Simulation summary

formula; space group; method; result
CaBiS2F; P4/nmm; r2SCAN+rVV10; "calculated minimum direct energy gap 0.91 eV; calculated band gap including spin-orbit coupling 0.37 eV"
Sc4RhPdGa2; R-3m; r2SCAN; "average QTAIM atomic volume of Sc 11.2 Å3; average QTAIM atomic volume of Rh 26.9 Å3; average QTAIM atomic volume of Pd 26.1 Å3; average QTAIM atomic volume of Ga 23.2 Å3"
CaInF5; Immm; r2SCAN; "calculated dE_g^dir/d ln V -4.90 eV; B 70.2 GPa"
Ni6SbAs; P4/mmm; r2SCAN; "n(As 4s) per atom summed over filled states 1.7; normalized first moment of the occupied As 4s projected density of states about EF -12.76 eV; n(As 4p) per atom summed over filled states 3.7; normalized first moment of the occupied As 4p projected density of states about EF -5.77 eV"